DFT results

compound & space group & case & functional & result & measured \\
\hline
Ba2Zn2AsSbF2 & P4mm & - & vdW-DF-cx & V/N 22 Å^3/atom & - \\
ScAl2N3 (scandium aluminum nitride) & I-4m2, no. 119 & - & DFT-PBEsol & bulk modulus 179 GPa & - \\
In3AlP3Sb & R3m, no. 160 & shear strain of +2.25% between the [0001] and [11-20] directions & PET-OMat-S (machine-learned potential) & E(ε) − E(0) 1.081 meV per atom; shear stress component 0.562 GPa & - \\
Sr6GeO8 & Fm-3m & - & DFT-PBEsol & static dielectric constant κ 16 & - \\
Pb3GeSn2 & P3m1, no. 156 & - & hybrid DFT (HSE06) & electronic density of states near the Fermi level (within about 0.2 eV) 0.144 states/eV per atom & - \\
Cu2GeSSe2 & Cmc2_1, no. 36 & biaxially strained by -1.2% in the (010) plane & HLE16 & calculated band gap Eg 0.6 eV & - \\
Li2ZrCl6 (LZC) & R-3, no. 148 & - & DFT (r2SCAN) & reciprocal of the direction-averaged inverse hole effective mass 1.827 mₑ & - \\
BaSe2S & P-42_1m, no. 113 & - & PET-OMat-S (machine-learned potential) & bulk modulus 30 GPa & - \\
V2CuS4 (vanadium copper sulfide) & Imm2, no. 44 & under 10 GPa pressure & DFT (r2SCAN) & ρ 4.652 g/cm^3; average nearest-neighbour interatomic distance 2.295 Å; shortest center-to-vertex distance in the S coordination polyhedron 2.287 Å; maximum distance from S to its first-shell neighbors 2.339 Å; relative volume change -17.63 % & V2CuS4 (spinel, Fd-3m) at ambient pressure: density 4.12 g/cm³ (X-ray density) \\
Pd3Zn intermetallic & R-3m, no. 166 & - & DFT (r2SCAN) & V/N 15 Å^3/atom & - \\
W2Rh & Fd-3m & - & HISS & polycrystalline Poisson's ratio ν (Hill average) 0.336; polycrystalline longitudinal sound velocity 4.968 km s⁻¹; aggregate shear-wave velocity VS 2.469 km s⁻¹; Debye temperature derived from elastic moduli 328.7 K & - \\
Sc3Ni2Zn intermetallic & P4/mmm, no. 123 & biaxially strained by -2.4% in the (100) plane & BLYP & V/N 17 Å^3/atom & - \\